{"compound": "amorphous SiO2 with 4.1 OH per nm²", "system": "reaction O-H* + HfCl4 → O-HfCl3* + HCl at a full inhibitor layer of (3-aminopropyl)triethoxysilane (bound by APTES + H* → SiC7H18NO2* + C2H6O; 1.4 per nm²), less one molecule per cell,, 1.45 nm² cell", "method": "ωB97M-V//r2SCAN+rVV10", "remark": "not checked against measurements; one patch of a glass that a learned potential made; the slab has a lower form", "transition-state level, with the zero of energy at the separated reactants [eV]": -1.07, "activation barrier relative to the adsorbed state [eV]": 0.88, "shift of the transition-state energy by the inhibitor, inhibited less uninhibited surface, each at its best site [eV]": -0.35, "ΔE_rxn (separated reactants → adsorbed products) [eV]": -1.17, "reaction energy including product desorption, relative to the separated reactants [eV]": -1.05}
{"compound": "monoclinic InGaZnO4", "space_group": "P2/m", "system": "Al-on-Zn substitution adjacent to an O vacancy defect, cation-ordered structure, O site coordinated by 3 In + 1 Zn, average distance 2.12 Å, total magnetic moment 1 μB for q = +2 and 0 μB for q = +1, metastable configuration for q = +1", "method": "HSE06", "remark": "one charge is never the lowest (negative U); the pair isn't bound at some charges; such values missed their lab check", "emission bandwidth at 0 K for hole capture by a center of charge +1 [eV]": 0.44}
{"compound": "hydroxyl-covered monoclinic HfO2(-111) with OH densities of 2.3 nm⁻² (terminal) and 2.3 nm⁻² (bridging)", "system": "surface Hf atom (bonded to 6 O, and to N of the adsorbate; 1.8 Å below the adsorbate-free surface's top heavy atom; one of 2 alike) beside reacted Zr(NMe2)4 (split into C6H18N3Zr (on Hf and O) and C2H7N (with H from the slab, with no bond to the surface)), coverage 0.76 × 10¹⁴ cm⁻²", "method": "r2SCAN+rVV10", "remark": "other products may be lower", "shortest Hf–O bond length [Å]": 2.09, "d_max(Hf–O) [Å]": 2.28, "Hf–N bond length to the adsorbate [Å]": 2.35}